Crystal & System & Method & Remark & Energy barrier from the adsorbed reactants to the transition state [eV] & Barrier height relative to the separated reactants [eV] & Reverse barrier [eV] & Overall barrier height (largest energy of any state relative to any preceding state) [eV] \\
\hline
α-cristobalite SiO2(101) with 4.9 single silanols per nm² & etch step (*O)2SiF2 + CHF3(g) → (*O)SiF3 + *OCHF2 (CHF3 breaking the Si-O back bond; once the site has reacted with 1 HF), 1.63 nm² cell & rev-vdW-DF2//r2SCAN+rVV10 & r2SCAN+rVV10 missed its lab check on barriers & 2.25 & 2.01 & 1.97 & 2.25 \\